Simulation summary

compound	symmetry	system	method	remark	result
H/Ru(0001) (θ = 1 ML, fcc hollows)	-	reaction MoCl5 → MoCl4* + Cl*, supercell area of 1.01 nm²	r2SCAN+rVV10	not checked against measurements	reaction energy (from the separated reactants to the adsorbed products, with the surface annealed) -1.15 eV
CoSi2	Fm-3m	(111) surface, fluorite-type structure, 15.3 Å slab, relaxed in the 1×1 cell, cut between atomic planes 1.53 Å apart, with Si outermost on both sides, for the outermost Si atom	r2SCAN	-	outward displacement from the bulk site -0.12 Å; lateral displacement from the bulk site 0.00 Å; Bader charge 0.43 e; shortest Si-Co distance 2.263 Å
α-cristobalite SiO2(101) surface with 4.9 single silanol groups per nm²	-	C atom (in C7H5O2Ru; bonded to H, 2 C and Ru; one of 5 alike) of the adsorbed product of the step O-H* + RuCpEt(CO)2 → O-Ru(C5H5)(CO)2* + C2H6, 0.61 nm⁻² coverage	r2SCAN+rVV10	the product may have lower forms	bond length C-H 1.08 Å; bond length C-C 1.42 Å; bond length C-Ru 2.31 Å; height above the adsorbate-free surface's top heavy atom 1.3 Å
theta-aluminum oxide	-	aluminum–oxygen divacancy, charge 0, spin 1/2, on the Al site with 4 O at a mean 1.77 Å and the O site with 3 Al at a mean 1.83 Å, about Cs symmetry, nucleus: O with 4 Al at 1.81 to 2.03 Å, 2.61 Å from the atom with the most spin, mean of 2 alike	r2SCAN on HSE06 geometries	-	quadrupole coupling eQVzz/h of ¹⁷O -0.93 MHz; net spin on the atom (in its Voronoi cell) 0.034 electrons
amorphous InGaZnO4 with a low mass density of 4.75 g cm⁻³	-	O atom (bonded to 2 In and 1 Zn; 2.95 Å from the defect) at interstitial H (charge +1; as a hydroxyl; nearest metals Ga at 2.4 Å, Zn at 2.6 Å, Ga at 3.2 Å, In at 3.2 Å and Ga at 3.4 Å)	r2SCAN	such values missed their lab check; a learned potential made the glass; includes a lasting rearrangement of the glass	quadrupole coupling C_Q of ¹⁷O 4.37 MHz; field-gradient asymmetry η 0.44
defect of charge +2 consisting of holes self-trapped as a peroxide in an amorphous oxide of indium, gallium and zinc in the atomic ratio 2:1:2	-	Fermi level at the conduction band minimum, against the perfect film	HSE06	a learned potential made the glass; not checked against measurements, and a related check on crystals missed	standard deviation over sites at the top of the valence band of the formation energy (charge +2) 0.54 eV
YOsB2	Pnma, no. 62	r2SCAN-relaxed structure, b < a < c	HSE06	-	mean Fermi velocity 2.73 ×10⁵ m/s
Mg adatom on a free-standing 1H-WSe2 monolayer with a V_Se2 column vacancy (top and bottom Se of the same column missing)	-	-	HSE06+rVV10 on r2SCAN+rVV10 geometries	the same calculation in r2SCAN+rVV10 missed its lab check	binding energy (at its deepest site, against the free atom, positive if bound) 1.16 eV; energy relative to the free atom (at the transition state for passing through) 1.29 eV; energy relative to an adatom on the pristine sheet (at its deepest site) -0.86 eV; energy relative to an adatom on the pristine sheet (at the transition state for passing through) 1.59 eV